Calculated properties

According to r²SCAN on a learned potential's paths, nitrogen vacancy diffusion in tetragonal dimolybdenum nitride (path: the easiest) has a migration energy ΔE$_m$ of 1.89 eV.
According to RPA+ on HSE06's orbitals, potassium diffusing interstitially in ordered ferroelectric Hf$_{0.5}$Zr$_{0.5}$O$_2$ (1+ charge state) (remark: this method missed its lab check) has a migration energy barrier in the [0 0 1] direction of 1.62 eV.
At the DFT (r2SCAN) level, indium diffusing interstitially in zinc-blende gallium phosphide (1+ charge state) shows an energy barrier for three-dimensional migration of 1.20 eV.
At the DFT (r2SCAN) level, Al migration by the interstitial mechanism in BAs (space group F-43m) (zinc-blende, charge +1) (remark: In r2SCAN a form with the displaced host atom further from the guest, or the host further rearranged, lies up to 0.7 eV below the lowest compact form) shows an energy barrier for three-dimensional migration of 0.91 eV.
At the hybrid DFT (HSE06) level, N migration by the interstitial mechanism in SnO2 (space group P42/mnm) (rutile, charge +1, unpaired electrons: 2) (remark: If the spin changes on the way, to 0 unpaired electrons, the barrier in r2SCAN could be as low as 1.06 eV; If the spin changes on the way, to 0 unpaired electrons, the barrier in HSE06 could be as low as 1.03 eV) shows an energy barrier for migration along [1 $\bar{1}$ 0] of 1.74 eV.
According to CCSD(T) embedded in RPA+, nickel diffusing interstitially in zircon-type ZrSiO$_4$ (neutral charge state) (remark: In this method r2SCAN's two structures are level within 0.03 eV, so they probably aren't its own minimum and saddle, and its own barrier may be higher; this method missed its lab check) has a migration energy barrier in the [0 0 1] direction of 0.01 eV.
At the hybrid DFT (HSE06) level, germanium diffusing interstitially in 4H-silicon carbide (2+ charge state) (remark: this method missed its lab check) shows a ΔE$_m$ for migration in the (0 0 1) plane of 2.14 eV.
According to RPA+ on HSE06's orbitals, calcium diffusing interstitially in wurtzite zinc oxide (2+ charge state) (remark: In r2SCAN a form with the displaced host atom further from the guest, or the host further rearranged, lies up to 0.3 eV below the lowest compact form; this method missed its lab check) has a ΔE$_m$ for migration in the (0 0 1) plane of 0.47 eV.
At the RPA+ on HSE06's orbitals level, He migration by the interstitial mechanism in BN (zinc-blende, charge 0) (remark: this method missed its lab check) shows a migration barrier in all three dimensions of 2.40 eV.
At the CCSD(T) embedded in RPA+ level, vacancy-mediated magnesium diffusion on the gallium sublattice in wurtzite gallium nitride (4- charge state) (remark: The guest and the vacancy have formal charges of one sign, so they may repel, and be kept together only by the definition; this method missed its lab check) shows a ΔE$_m$ for migration in the (0 0 1) plane of 2.30 eV.
At the RPA+ on r²SCAN's orbitals level, tungsten diffusing interstitially in zinc-blende ZnSe (3+ charge state, unpaired electrons: 3) (remark: this method missed its lab check) shows a migration barrier in all three dimensions of 1.57 eV.
According to hybrid DFT (HSE06), palladium diffusing interstitially in polar orthorhombic hafnium oxide (2+ charge state) has an energy barrier for migration along [0 0 1] of 2.14 eV.
According to DFT (r2SCAN), B migration by the interstitial mechanism in SiO2 (space group P3221) (α-quartz, charge -1) (remark: The r2SCAN search in the smaller supercell gave a path whose top lies 0.4 eV above this path's highest saddle in that same cell) has an energy barrier for three-dimensional migration of 2.51 eV.
At the DFT (r2SCAN) level, calcium diffusing interstitially in bulk 2H-molybdenum disulfide (2+ charge state) (remark: r2SCAN's barrier changed by -0.28 eV from the smaller supercell to the larger, so it may not be converged in the cell's size) shows a ΔE$_m$ for migration in the (0 0 1) plane of 1.51 eV.
At the hybrid DFT (HSE06) level, Cr migration by the interstitial mechanism in YF3 (space group Pnma) (orthorhombic, charge 0, unpaired electrons: 4) shows an energy barrier for migration along [0 1 0] of 0.32 eV.
According to DFT (r2SCAN), zirconium diffusing interstitially in diamond-cubic germanium (2+ charge state, unpaired electrons: 2) has an energy barrier for three-dimensional migration of 1.58 eV.